First-principles data

With PBE0-D3(BJ)/SMD//B3LYP-D4, we obtain for the aqueous cleavage of the Si-O bond of SiH3-OSiH3 (a cluster model of hydrogen silsesquioxane) by HF with H3O⁺ (3 further explicit waters, etchant at 1 mol/L, its parts already together, associative path) (remark: this method missed its lab check; the change with temperature is unreliable) a log10 of the Eyring rate per bond in s⁻¹ (80 °C, 1 mol/L of preassociated etchant) of 3.3.

Calculations on C on the O site (CO) in α-Al2O3 (R-3c) (charge state +4, C relaxed off-center, resembling an interstitial–vacancy pair) with HSE06 yield a distance from C to O (the 2 nearest O among the neighbors of C and of its starting site) of 1.32 Å, a stretching force constant between C and O (the 2 nearest O among the neighbors of C and of its starting site) of 31.9 eV/Å², a distance from C to Al (the 4 nearest Al among the neighbors of C and of its starting site) of 2.86 Å and a stretching force constant between C and Al (the 4 nearest Al among the neighbors of C and of its starting site) of 0.7 eV/Å².

With r2SCAN with semicore states, we obtain for an O atom (bonded to 2 In and 1 Zn at 1.96 to 2.10 Å) in non-crystalline InGaZnO4 formed by cooling at 270 kelvin per picosecond (undefected host, quenched structure no. 8) (remark: such values missed their lab check; a learned potential made the glass) a quadrupole coupling C_Q of ¹⁷O of 5.86 MHz.

With PBEsol ΔSCF on r2SCAN+rVV10 geometries, we obtain for a Si atom (in H5NSi3; bonded to 2 H and N, and to 3 Co of the surface; one of 2 alike) of reacted trisilylamine (split into H8NSi3 (on Co) and H (on Co)) on adsorbate-free Co (0001) facet (1.19 nm⁻² coverage) (remark: its lab check passed, but had no case like this; other products may be lower) a core-level Si 2p3/2 binding energy (from the Fermi level, calibrated to one measured line) of 100.09 eV.

Calculations on Hf2Ni2Sn (P4/mbm) with r²SCAN (remark: not checked against measurements; the lattice has imaginary phonons at 295 K in one or more functionals) yield a share of the projected density of states at the Fermi level (Hf s orbitals) of 4 %, a share of the projected density of states at the Fermi level (Hf p orbitals) of 2 %, a share of the projected density of states at the Fermi level (Hf d orbitals) of 49 %, a share of the projected density of states at the Fermi level (Ni s orbitals) of 3 %, a share of the projected density of states at the Fermi level (Ni p orbitals) of 5 % and a share of the projected density of states at the Fermi level (Ni d orbitals) of 26 %.

With HSE06 on r2SCAN geometries, we obtain for a Ga atom (bonded to 5 O; to 4 O without the defect; 3.29 Å from the defect) at interstitial H (charge -1; as a hydroxyl; nearest metals In at 2.6 Å, Ga at 2.6 Å, In at 2.6 Å, Ga at 2.9 Å and Ga at 3.3 Å) in amorphous In-Ga-Zn-O (In:Ga:Zn = 1:2:1) (remark: such values missed their lab check; a learned potential made the glass; metals trap two of the electrons, and in HSE06 such forms are almost never as stable as charge +1; includes a lasting rearrangement of the glass) a quadrupole coupling C_Q of ⁷¹Ga of -14.2 MHz.

Calculations on the gas-phase reaction Si(CH3)3(NHSi(CH3)3) + cyclo[OSiH2OSiH2] → Si(CH3)3(NHSiH2OSiH2OSi(CH3)3) (second reactant: a molecular model of a siloxane ring of two Si; surface modeled: silica) with transition-state theory with Eckart tunneling on ωB97M-V//ωB97X-D3(BJ) (remark: not checked against measurements) yield a log10 of the rate constant in cm³ molecule⁻¹ s⁻¹ (100 °C, high-pressure limit) of -22.8, a log10 of the rate constant in cm³ molecule⁻¹ s⁻¹ (200 °C, high-pressure limit) of -21.5, a log10 of the rate constant in cm³ molecule⁻¹ s⁻¹ (300 °C, high-pressure limit) of -20.6 and a log10 of the rate constant in cm³ molecule⁻¹ s⁻¹ (400 °C, high-pressure limit) of -20.0.

Calculations on an H atom (neighbours In at 1.95 Å (which has 4 O), In at 2.03 Å (6 O); nearest O at 2.60 and 2.66 Å) at an O vacancy holding one H (charge 0; as H on metal; the missing O was bonded to 3 In and 1 Zn; nearest metals In at 1.8 Å, Zn at 2.1 Å, In at 2.2 Å, In at 2.4 Å and Ga at 3.3 Å) in amorphous In-Ga-Zn-O (In:Ga:Zn = 2:1:1) with LAK on r2SCAN geometries (remark: a learned potential made the glass; it may ionize in a larger cell; this form is never the stable one in HSE06) yield a net s spin on the atom (in its PAW sphere) of 0.055 electrons.

With detailed balance with unit sticking on optB88-vdW//rev-vdW-DF2, we obtain for H2O adsorbed on Ru(10-11) (remark: the same calculation in rev-vdW-DF2 missed its lab check on binding energies) a log10 of the desorption rate constant in s⁻¹ (200 °C) of 8.5, a log10 of the desorption rate constant in s⁻¹ (300 °C) of 9.6 and a log10 of the desorption rate constant in s⁻¹ (400 °C) of 10.2.

With ωB97M-V without VV10//ωB97X-D3(BJ), we obtain for gaseous Si(O)HMe (name: hydrido(methyl)oxosilicon) a dipole moment of 4.53 D.

With PBE0-D3(BJ) on r2SCAN+rVV10 geometries, we obtain for the reaction Si-O + H2O → Si-OH + H-O of one molecule with one Si-O bond in OSG (SiCOH) with one methyl group per three Si atoms (modeled as Si30C10O55H30) (3 typical bonds, averaged) (remark: barely checked against measurements; the glass is a bond-switching model; probably about 0.2 eV too low, to judge by coupled cluster on molecules; at some sites a higher saddle may lie on the way) a transition-state energy (relative to the free gas and the empty glass) of 1.50 eV and an activation barrier (from the molecule's lowest state beside the bond) of 1.84 eV.

Calculations on tetrakis(dimethylamido)hafnium adsorbed on a full inhibitor layer of butylphosphonic acid (bound by BuPO3H2 + OH* → PC4H10O3* + H2O; 4.5 per nm²) on hydroxylated monoclinic ZrO2(-111), with 4.5 bridging OH per nm² (1.33 nm² cell) with transition-state theory on HSE06-D3(BJ)//r2SCAN+rVV10 (remark: not checked against measurements; the reference layer relaxed to a lower form; with estimated vibrations) yield a log10 of the rate constant of molecular desorption in s⁻¹ (150 °C) of 11.6.

Calculations on Zn solute in NiSi (Pnma) (rich conditions defined by equilibrium with the elemental solids or by vacancy formation energies falling to zero, other intermetallic or compound phases disregarded) with RPBE on r2SCAN geometries (remark: the same calculation in r2SCAN missed its lab check) yield an equilibrium activation energy of diffusion by Si vacancies, from its most stable site (Ni-rich) of 1.94 eV and an equilibrium activation energy of diffusion by Si vacancies, from its most stable site (Si-rich) of 2.86 eV.

With r2SCAN+rVV10, we obtain for an unsupported 12-cation-layer (001) slab cleaved from ferroelectric o-HfO2 (Pca21) (P_s along c, 1×2 surface mesh, O²⁻ added to and removed from the positive and negative faces respectively, 1 each per 52 Å² cell) (remark: not checked against measurements) a mean cation Bader charge in cation layer 1 (counted from the polarization's positive face) of 2.57 e, a mean cation Bader charge in cation layer 2 (counted from the polarization's positive face) of 2.65 e, a mean cation Bader charge in cation layer 3 (counted from the polarization's positive face) of 2.66 e, a mean cation Bader charge in cation layer 4 (counted from the polarization's positive face) of 2.66 e, a mean cation Bader charge in cation layer 5 (counted from the polarization's positive face) of 2.66 e and a mean cation Bader charge in cation layer 6 (counted from the polarization's positive face) of 2.66 e.

Calculations on off-center H_Si in NbSi2 (P6222) with RPBE (remark: not checked against measurements) yield a formation energy relative to that of H's most stable site (extreme Nb-rich limit, where a native defect costs no energy) of 0.30 eV, a formation energy relative to that of H's most stable site (extreme Si-rich limit, where a native defect costs no energy) of 2.72 eV and a formation energy relative to that of H's most stable site (chemical potentials midway between their two extremes) of 1.35 eV.

Calculations on Si-terminated IrSi(011) slab (axes b < a < c) carrying adsorbed CH3CHNCH3 with RPBE//rev-vdW-DF2 (remark: the same calculation in rev-vdW-DF2 missed its lab check) yield an adsorption energy (negative if bound) of -0.72 eV and a formation energy (against CH4(g), NH3(g) and H2(g)) of 3.09 eV.